We ran r2SCAN on tetragonal PbBaF₄ (space group P4/mmm, tetragonal) and found that its average volume per atom is 18.7 A^3/atom.
We ran PET-OMAD-S (machine-learned potential) on tetragonal Ni₂ZrSi₂ (space group I4/mmm, tetragonal) (ε_[001] = +0.75%, uniaxial) and found that its ΔE vs. the undeformed cell is 0.222 meV/atom and its tension-positive uniaxial stress is 0.868 GPa.